Q: What does TASK on r2SCAN geometries give for heavily doped InP (F-43m) with 1.56% substitution of In by Si ([Si] = 3.1×10²⁰ cm⁻³) (non-SOC calculation, ordered array of charge-neutral dopants, undoped r2SCAN+rVV10 cell parameters) (remark: not checked against measurements)?
A: The shift of the valence band edge on doping (aligned at the host's cores) is -0.026 eV, the spectral weight kept by the valence band edge is 97 %, the share of the valence band edge on Si is 0.1 %, the shift of the conduction band edge on doping (aligned at the host's cores) is -0.097 eV, the spectral weight kept by the conduction band edge is 90 % and the share of the conduction band edge on Si is 2.6 %.